First-principles data

crystal & symmetry & theory & result \\
\hline
Li2NiMnO4 (lithium nickel manganese oxide) & P2, No. 3 & r2SCAN+U & density 4.71 g cm⁻³; E_hull (compound itself excluded from the hull) 34 meV atom⁻¹ \\
LiGaGe (lithium gallium germanide) & F-43m, No. 216 & DFT-r2SCAN & E_form -0.28 eV per atom \\
La4O4Te3Br4 & P2, No. 3 & r2SCAN+rVV10 & G 15 GPa; Young's modulus 38 GPa \\
TiTaB4 (titanium tantalum boride) & P6/mmm, No. 191 & DFT-r2SCAN & density 8.56 g cm⁻³; E_hull (compound itself excluded from the hull) 11 meV atom⁻¹; E_coh 7.16 eV per atom; total DOS at the Fermi energy 0.22 per eV per atom \\